We ran r2SCAN+rVV10 on a 6-atom Co cluster on monolayer WSe2 (lowest form found, unreacted with the surface) (remark: this method missed its lab check; rests on an intact structure that is metastable against reacting with the surface) and found that its island binding energy per atom with respect to well-separated adatoms (> 0 if bound) is 1.05 eV, its E_detach (one atom to an isolated adatom) is 1.82 eV, its average binding energy per atom of the supported cluster, free-atom reference (positive = bound) is 2.75 eV, its energy to split into supported clusters of 4 and 2 atoms is 2.26 eV and its energy to split into supported clusters of 3 and 3 atoms is 2.67 eV.

When the gas-phase dissociation HiPr-fmd⁺ → iPr-fmd⁺ (rearranged) + H (parent molecule: N,N'-diisopropylformamidine) is calculated with ωB97M-V//ωB97X-D3(BJ) (remark: not checked against measurements), the reaction energy for dissociation at 0 K is 1.83 eV.

When gaseous RuF(CO)2⁻ (singlet, anion of: dicarbonylfluororuthenium) is calculated with ωB97X-D3(BJ), the charge on the Ru atom from Hirshfeld population analysis (HPA) is 0.08 e, the charge on the F atom from Hirshfeld population analysis (HPA) is -0.44 e and the Hirshfeld charge q(CO) of each carbonyl ligand is -0.32 e.

When a defect pair of germanium on the silicon site and aluminum on the silicon site in α-quartz silica (P3_221) (charge state -1) is calculated with r²SCAN, the Bader charge on a single Si atom at 4.1 Å from the defect centre is 3.25 e and the Bader charge on a single Si atom at 4.5 Å from the defect centre is 3.25 e.

We ran r2SCAN ΔSCF on r2SCAN+rVV10 geometries on a surface Rh atom (bonded to 9 Rh, and to O of the adsorbate; 0.1 Å above the adsorbate-free surface's top heavy atom; one of 3 alike) beside intact adsorbed Si(OEt)4 on clean Rh(111) surface (coverage 1.01 × 10¹⁴ cm⁻²) (remark: its lab check passed, but had no case like this) and found that its Rh 3d5/2 BE (vs. EF, one-point calibration to experiment) is 306.89 eV, its Rh 3d5/2 binding energy shift relative to the substrate peak is -0.33 eV, its Rh 3d5/2 BE shift from the substrate line (initial-state part only) is -0.36 eV and its Rh 3d5/2 XPS shift due to final-state effects, measured from the substrate's own peak is 0.03 eV.

We ran RPBE on the Ta vacancy on Al/Ta-terminated D022 Al3Ta(112) (unreconstructed) (remark: not checked against measurements; uses lower magnetic states in which it wasn't relaxed) and found that its effective formation energy (stoichiometric bulk reference, 300 °C) is 0.22 eV.

We ran PBEsol on Sc-doped rutile TiO2 with 2 Sc replacing Ti and 1 O vacancy per 8 formula units (lowest arrangement found, (110) film clamped to the lattice of IrO2, space group Imm2, the ideal rutile cell's axes a ≤ b) (remark: not checked against measurements; for one orientation of the dopants) and found that its cell parameter a is 4.550 angstrom, its lattice parameter b is 4.550 angstrom, its lattice constant c is 3.157 angstrom, its cell volume per formula unit is 32.52 Å^3 and its maximum angular distortion of the unit cell from 90° is 5.5 °.

We ran r²SCAN on a defect pair of tin on the zinc site and magnesium on the zinc site in ZnO (zinc oxide) (charge state +2) (remark: such values missed their lab check) and found that its O 1s XPS binding energy shift from the pristine host (initial-state approximation, one atom 1.2 Å away from the defect center) is 1.81 eV, its O 1s XPS binding energy shift from the pristine host (initial-state approximation, one atom 2.0 Å away from the defect center) is 0.79 eV, its initial-state EB(defective) − EB(pristine) for O 1s, averaged over 2 atoms 2.6 Å from the defect center is 1.88 eV, its initial-state EB(defective) − EB(pristine) for O 1s, averaged over 2 atoms 3.1 Å from the defect center is 0.41 eV, its O 1s XPS binding energy shift from the pristine host (initial-state approximation, one atom 3.4 Å away from the defect center) is 1.86 eV and its O 1s XPS binding energy shift from the pristine host (initial-state approximation, one atom 4.5 Å away from the defect center) is 0.63 eV.

When cyclo[CH2CH2CH2CH2CH2] on Ru/Si-terminated RuSi(110) in the CsCl structure type is calculated with rev-vdW-DF2 (remark: this method missed its lab check on binding energies), the Gibbs adsorption energy within the harmonic approximation at 200 °C and 10 Pa is 0.62 eV, the Gibbs adsorption energy within the harmonic approximation at 300 °C and 10 Pa is 0.86 eV and the Gibbs adsorption energy within the harmonic approximation at 400 °C and 10 Pa is 1.11 eV.

We ran r2SCAN-D4/SMD//B3LYP-D4 on the aqueous cleavage of the Si-O bond of SiF3-OB(OH)3⁻ (a cluster model of borosilicate glass) by F⁻ (3 further explicit waters, etchant at 1 mol/L, associative path) (remark: this method missed its lab check; continuum solvation is poor at so high a charge) and found that its Int3 adduct free energy vs. free reactants (25 °C) is -6.4 kJ/mol, its Gibbs free energy change at 25 °C on going from the separated reactants to transition state 4 (breaking of the Si-O bond) is 20.0 kJ/mol and its product-complex free energy at 25 °C, referenced to the free reactants is -6.7 kJ/mol.

When a Si atom (in ClHSi; bonded to H and Cl, and to 2 O of the surface) of the adsorbed product of the step O-H* + O-SiHCl2* → (O)2SiHCl* + HCl (earlier: SiHCl3 binds at O-H and loses Cl as HCl) on hydroxylated α-Al2O3 (0001) facet with bridge-bonded OH at a surface concentration of 15.3/nm² (coverage 0.73 × 10¹⁴ cm⁻²) is calculated with r2SCAN+rVV10 (remark: the product may have lower forms), the bond length d(Si-H) is 1.47 angstrom, the bond length d(Si-Cl) is 2.10 angstrom, the minimum Si–O bond distance to the substrate is 1.62 angstrom, the longest Si–O(surf) bond length is 1.64 angstrom and the z − z(top heavy atom of the adsorbate-free surface) is 1.2 angstrom.

We ran CCSD(T)//ωB97X-D3(BJ) on the gas-phase DEA channel SnF2(NH2)2 + e⁻ → SnF2(NH2)⁻ + NH2 (remark: not checked against measurements) and found that its 0 K thermochemical threshold energy is -0.09 eV.

We ran r2SCAN molecular dynamics on one impact of a neutral 25 eV He atom on bare Si(100)-p(2×2) surface with asymmetric dimers (incident along the normal, on a line that passes 1.79 Å from Si at the top and 0.84 Å from Si 1.4 Å below the top, slab at 0 K) (remark: not checked against measurements; a longer run might end differently; one trajectory, not a mean) and found that its relaxed depth of the He that stays (below the host's highest atom, negative above it) is 2.0 Å, its distance from the He that stays to the nearest Si atom (after relaxing) is 1.83 Å and its number of the slab's bonds left broken (between the atoms that remain, after relaxing) is 0.00.

We ran DD-PBE0 + transition-state theory with r2SCAN prefactors on H interstitial in amorphous In-Zn-O (In:Zn = 1:3) (153-atom supercell, sample 1) (remark: a learned potential made the glass; the activation energy is too high, to judge by measurements) and found that its log10 of the defect diffusion coefficient in cm²/s for charge state +1 at 100 °C is -16.7, its log10 of the defect diffusion coefficient in cm²/s for charge state +1 at 200 °C is -13.4, its log10 of the defect diffusion coefficient in cm²/s for charge state +1 at 300 °C is -11.3 and its log10 of the defect diffusion coefficient in cm²/s for charge state +1 at 400 °C is -9.9.

When P42/nmc tetragonal ZrO2, Gd on 6.25% of cation sites, compensating O vacancies on 1.56% of O sites (Zr30Gd2O63 SQS supercell, one configuration, matched to the polar phase's (001) plane at -1% biaxial strain, own lowest-energy orientation) is calculated with r²SCAN (remark: the same calculation in r2SCAN+rVV10 missed its lab check), the average clamped static dielectric constant is 44.1, the static ε^S33 in the film frame, with the fourfold axis in the film plane is 58.5, the smallest principal component of the clamped static dielectric tensor is 20.6, the second-largest principal static permittivity at constant strain is 50.5 and the highest principal static relative permittivity at constant strain is 61.3.

We ran rev-vdW-DF2//r2SCAN+rVV10 on the reaction F(g) → F(surface) on molybdenum (110) surface, bare before adsorption, with 1.2 × 10¹⁴ F atoms/cm² adsorbed (A = 0.84 nm² per surface cell) (remark: r2SCAN+rVV10 missed its lab check) and found that its mean energy change of the reaction on going from zero to this coverage is -5.19 eV.